DFT results

Q: What does r²SCAN+rVV10 give for BaSrTiS4 (P21/m)?
A: The distance to the next valence band is 0.06 eV.

Q: What does r²SCAN+rVV10 give for C$_{32}$H$_{36}$N$_8$O$_2$Tl$_2$ (P$\bar{1}$)?
A: The distance to the next valence band is 0.00 eV.

Task: estimate the DFT-r2SCAN result for Ra3OsO7 (P4/mbm).
Answer: distance to the next valence band 0.00 eV

Task: estimate the r²SCAN+rVV10 result for SrAu$_2$SiS$_4$ (I222).
Answer: distance to the next valence band 1.04 eV